Computed values

We ran DFT-r2SCAN on Y3Rh2Si2 (space group Pbcm) and found that its C44 is 56.1 GPa, its C55 is 55.9 GPa and its C66 is 44.5 GPa.

When Cl9Cs3In2 (space group R-3c) is calculated with r2SCAN+rVV10, the electric field gradient Vzz at Cs is 1.78 ×10²¹ V/m², the EFG asymmetry parameter η at the Cs site is 0.14, the unsigned quadrupole coupling constant (QCC) of Cs is 0.147 MHz, the Cs NQR frequency ν_NQR (highest line) is 0.032 MHz, the electric field gradient Vzz at In is 4.85 ×10²¹ V/m² and the EFG asymmetry parameter η at the In site is 0.00.

When O9P2U2 (space group Cmce) is calculated with r2SCAN+U shifted to the HSE06 gap, the long-wavelength index of refraction is 1.72, the ε_inf is 2.98, the index of refraction at 589 nm is 1.75, the optical birefringence (λ → ∞) is 0.097, the optical birefringence at 589 nm is 0.102 and the V-number is 41.

When Mg2Y (space group Fd-3m) is calculated with DFT-r2SCAN, the C11 is 65.1 GPa, the C12 is 34.0 GPa and the C44 is 32.9 GPa.

When BaHI2K (space group P4/nmm) is calculated with r2SCAN+rVV10, the 3p orbital population per K atom (occupied states) is 6.0, the occupied K 3p band centre relative to the VBM is -13.06 eV, the 5p orbital population per Ba atom (occupied states) is 6.0, the occupied Ba 5p band centre relative to the VBM is -12.04 eV, the 1s orbital population per H atom (occupied states) is 1.6 and the occupied H 1s band centre relative to the VBM is -0.87 eV.

When Ge4Ir3PtSr2 (space group P-4m2) is calculated with DFT-r2SCAN, the N(EF) is 0.57 per eV per atom.

We ran r2SCAN+rVV10 on AgCl5KZn (space group C2/c) and found that its conduction-band density-of-states effective mass is 1.6 m_0, its effective density of states in the conduction band at 300 K is 5.1e+19 cm⁻³, its energy difference from the first conduction band to the next with the same spin is 4.68 eV, its hole effective mass is 1.4 m_0, its hole density-of-states effective mass is 3.3 m_0 and its valence band effective density of states Nv at 300 K is 1.5e+20 cm⁻³.

When C6H2F4 (space group C2/c) is calculated with r2SCAN+rVV10 shifted to the HSE06 gap, the direct absorption onset at α = 1 μm⁻¹ is 5.13 eV, the calculated excess of the optical onset over the energy gap is 0.29 eV, the direct absorption onset at α = 10 μm⁻¹ is 5.29 eV, the direct contribution to the absorption coefficient at 589 nm is 0.00 per μm and the ideal solar cell efficiency for a 0.5 μm thick absorber with direct absorption only is 0.0 %.

When Ga2In2Pd7 (space group P-1) is calculated with DFT-r2SCAN, the 4s orbital population per Ga atom (occupied states) is 1.1, the gallium 4s band centre (filled states only, Fermi level at zero) is -7.12 eV, the 4p orbital population per Ga atom (occupied states) is 2.0 and the gallium 4p band centre (filled states only, Fermi level at zero) is -3.90 eV.

We ran r2SCAN+rVV10 on AgP2Se6Sn (space group C2) and found that its resistivity–mean free path product along the worst axis is 77.8 ×10⁻¹⁶ Ω m².

We ran r2SCAN+rVV10 on CdCl6Cs2Ge (space group Fm-3m) and found that its hull distance is 16 meV/atom, its E_coh per atom is 3.20 eV/atom and its theoretical density is 3.84 g/cc.

We ran DFT-r2SCAN on FeMo2W (space group Cmm2) and found that its magnetic moment is 0.00 μB per atom.

We ran r2SCAN+U on BaCoMnO5Y (space group Cm) and found that its mean atoms-in-molecules (AIM) charge on Ba is 1.56 e, its mean atoms-in-molecules (AIM) charge on Y is 2.24 e, its mean atoms-in-molecules (AIM) charge on Co is 1.34 e, its mean atoms-in-molecules (AIM) charge on Mn is 1.66 e and its mean atoms-in-molecules (AIM) charge on O is -1.36 e.

We ran r2SCAN+rVV10 on C20H22N2O10 (space group P-1) and found that its mh* at 5° from [1−10] is 16 m_0 and its hole eff. mass (26° from a) is 46 m_0.

When La4Sb2N (space group I4/mmm) is calculated with r2SCAN+rVV10, the ε2 at 0.5 eV excluding the intraband (Drude) term is 36, the ε2 at 0.75 eV excluding the intraband (Drude) term is 21, the ε2 at 1 eV excluding the intraband (Drude) term is 12, the ε2 at 1.25 eV excluding the intraband (Drude) term is 8.8, the ε2 at 1.5 eV excluding the intraband (Drude) term is 6.3 and the ε2 at 2 eV excluding the intraband (Drude) term is 7.5.

When TiV2O6 (space group C2/m) is calculated with r2SCAN+U, the bulk modulus K is 130 GPa.

When As2Bi2Pd7Sn (space group I4/mmm) is calculated with DFT-HSE06, the bandgap calculated with spin–orbit coupling (SOC) is 0.00 eV.

We ran DFT-r2SCAN on CsNaAc2O4 (space group Cmcm) and found that its calculated direct band gap is 3.55 eV and its bandgap calculated with spin–orbit coupling (SOC) is 3.31 eV.

We ran r2SCAN+rVV10 on Br5La2 (space group P2_1/m) and found that its formation energy is -2.21 eV/atom.

We ran r2SCAN+rVV10 on BaHIS (space group P6_3mc) and found that its energy separation ΔE to the next valence band is 0.00 eV.

We ran r2SCAN+rVV10 on AgBa7Bi2O2 (space group I4/mmm) and found that its shortest Ba–O distance is 2.67 Å, its shortest Ba–Bi distance is 3.55 Å and its shortest Ba–Ag distance is 3.78 Å.

We ran DFT-r2SCAN on InRhZr6 (space group R-3) and found that its shortest Zr–Zr distance is 2.75 Å, its shortest Zr–Rh distance is 2.78 Å and its shortest Zr–In distance is 3.14 Å.

We ran DFT-r2SCAN on Ge3Pt4SiSr2 (space group P-4m2) and found that its CIELAB lightness L* is 82, its colour parameter a* is 2, its CIELAB b* is 15 and its chroma (C*ab) is 15.

We ran DFT-r2SCAN on SrMg11Pd (space group C2/m) and found that its shortest Mg–Pd distance is 2.81 Å, its shortest Mg–Mg distance is 2.87 Å and its shortest Sr–Mg distance is 3.62 Å.

When Nb9O25W (space group C2) is calculated with r2SCAN+U, the C11 is 279 GPa, the C12 is 119 GPa, the C13 is 64.5 GPa, the C22 is 306 GPa, the C23 is 119 GPa and the C33 is 280 GPa.

We ran DFT-r2SCAN on CaPPd2 (space group Pnma) and found that its Fermi-level DOS projected onto Ca 3d orbitals (per eV per Ca atom) is 0.19, its Fermi-level DOS projected onto Pd 4d orbitals (per eV per Pd atom) is 0.30 and its Fermi-level DOS projected onto P 3p orbitals (per eV per P atom) is 0.52.

When CsNaAl2I8 (space group P-3) is calculated with r2SCAN+rVV10, the electric field gradient Vzz at Cs is 0.41 ×10²¹ V/m², the EFG asymmetry parameter η at the Cs site is 0.00, the unsigned quadrupole coupling constant (QCC) of Cs is 0.034 MHz, the Cs NQR frequency ν_NQR (highest line) is 0.007 MHz, the electric field gradient Vzz at Na is -0.071 ×10²¹ V/m² and the EFG asymmetry parameter η at the Na site is 0.00.

When AlCl3O2S (space group P-1) is calculated with r2SCAN+rVV10, the average electron effective mass is 7.30 m_0.

When CoFe2V (space group P4/mmm) is calculated with DFT-r2SCAN, the N(EF) is 0.94 per eV per atom.

When Rh2Pd3Pt3 (space group Immm) is calculated with DFT-r2SCAN, the shortest Rh–Pt distance is 2.72 Å, the shortest Rh–Pd distance is 2.73 Å and the shortest Pd–Pt distance is 2.75 Å.

We ran DFT-r2SCAN on SrIr2Ge2 (space group I4/mmm) and found that its bulk modulus K is 105 GPa.

We ran r2SCAN+U on F6GeTi (space group Fm-3m) and found that its electric field gradient Vzz at Ti is 0.00 ×10²¹ V/m², its electric field gradient Vzz at Ge is 0.00 ×10²¹ V/m², its electric field gradient Vzz at F is 9.13 ×10²¹ V/m² and its EFG asymmetry parameter η at the F site is 0.00.